Calculated properties

At the PET-OMAD-S+D3(BJ) (machine-learned potential) level, KIrS₂ (R3m) (remark: without LO-TO splitting) shows a top optical phonon of 355 cm-1.